orthorhombic ZnThN2 (space group Cmcm, #63) by DFT (r2SCAN) => volume 13.7 Å³/atom
LiLaAu2P2 (space group P-3m1) by DFT (r2SCAN) => density 8.68 g/cm³, energy above competing phases 16 meV/atom, cohesive energy 4.08 eV/atom, states at Fermi level 0.07 per eV per atom
trigonal ScHfI6 (space group P-31m, #162) by r2SCAN+rVV10 => density 5.33 g/cm³, energy above competing phases 4 meV/atom, cohesive energy 3.65 eV/atom, states at Fermi level 0.15 per eV per atom
rhombohedral CaTh2Cu2P4 (space group R-3m, #166) by DFT (r2SCAN) => volume 21.4 Å³/atom